Q: What does the study of adsorption in HSE06+D4 (starting from r2SCAN's structures) give for the (100) orthorhombic Fe₂Mo₃O₁₂ surface (Pbcn) (slab: large)?
A: The adsorption energy of Cl by HSE06+D4 is 2.02 eV, the adsorption energy of F by HSE06+D4 is 2.56 eV and the adsorption energy of Cl less that of F by HSE06+D4 is -0.54 eV.

Task: estimate the the study of adsorption in HSE06+D4 (starting from r2SCAN's structures) result for the (0001) surface of Mg12Cu2Zn7 (P-3).
Answer: adsorption energy of Cl by HSE06+D4 -1.82 eV, adsorption energy of OH by HSE06+D4 -1.58 eV and adsorption energy of Cl less that of OH by HSE06+D4 -0.24 eV